Task: estimate the r2SCAN+rVV10 result for the (010) face of CaRhSn<sub>2</sub> (Cmcm).
Answer: work function 3.06 eV

Task: estimate the r2SCAN result for the (001) face of Ca<sub>2</sub>Ir<sub>2</sub>Cd (Immm).
Answer: work function 1.94 eV

Task: estimate the r2SCAN+rVV10 result for the (110) face of ZrIn<sub>3</sub> (I4/mmm).
Answer: work function 4.04 eV

Task: estimate the r2SCAN+rVV10 result for the (101) face of D022 TiAl<sub>3</sub> (I4/mmm).
Answer: work function 4.43 eV

Task: estimate the r2SCAN result for the (110) face of YMg<sub>2</sub>Ga<sub>2</sub> (P4/mmm).
Answer: work function 4.06 eV

Task: estimate the r2SCAN+rVV10 result for the (112) face of Zn<sub>3</sub>Al (I4/mmm).
Answer: work function 4.18 eV

Task: estimate the r2SCAN result for the (110) face of ordered Hf<sub>0.5</sub>Zr<sub>0.5</sub>Os (Fm-3m).
Answer: work function 4.43 eV

Task: estimate the r2SCAN+rVV10 result for the (21-30) face of hexagonal ReB<sub>2</sub> (P6<sub>3</sub>/mmc).
Answer: work function 4.91 eV

Q: What does r2SCAN+rVV10 give for the (211) surface of LiSn3 (I4/mmm)?
A: The work function is 4.10 eV.

Task: estimate the r2SCAN result for the (110) face of LiNi<sub>2</sub>Si (Fm-3m) (ISPIN = 1).
Answer: work function 4.02 eV

Task: estimate the r2SCAN+rVV10 result for the (10-12) surface of Os2B3 (P63/mmc).
Answer: work function 5.23 eV

Q: What does r2SCAN give for the (100) surface of ZrOs (Pm-3m)?
A: The work function is 3.39 eV.

Q: What does r2SCAN give for the (101) face of Y<sub>2</sub>MgIr<sub>2</sub> (Immm)?
A: The work function is 3.11 eV.

Q: What does LDA give for the (013) surface of Sc2Au (Pnma)?
A: The work function is 3.83 eV.

Q: What does r2SCAN give for the (001) face of Zr<sub>2</sub>Ir<sub>2</sub>Zn (Immm)?
A: The work function is 3.23 eV.

Task: estimate the r2SCAN+rVV10 result for the (211) surface of HfCu2Zn (Fm-3m).
Answer: work function 4.23 eV

Q: What does r2SCAN+rVV10 give for the (011) face of Y<sub>3</sub>Os<sub>8</sub>B<sub>6</sub> (Fmmm)?
A: The work function is 4.21 eV.

Q: What does r2SCAN+rVV10 give for the (311) face of ZrCu<sub>2</sub>Zn (Fm-3m)?
A: The work function is 4.19 eV.

Q: What does r2SCAN+rVV10 give for the (001) face of LaRhSn<sub>2</sub> (Cmcm)?
A: The work function is 4.07 eV.

Q: What does r2SCAN+rVV10 give for the (111) face of CeOs<sub>2</sub>B<sub>2</sub> (Fddd)?
A: The work function is 3.18 eV.

Q: What does r2SCAN+rVV10 give for the (101) surface of D022-ScAl3 (I4/mmm)?
A: The work function is 4.34 eV.

Q: What does r2SCAN+rVV10 give for the (131) face of LaRhGe<sub>2</sub> (Cmcm)?
A: The work function is 3.83 eV.

Task: estimate the r2SCAN result for the (001) face of Ca<sub>2</sub>MgIr<sub>2</sub> (Immm).
Answer: work function 2.01 eV

Q: What does PBEsol give for the (111) surface of ScAu2In (Fm-3m)?
A: The work function is 4.51 eV.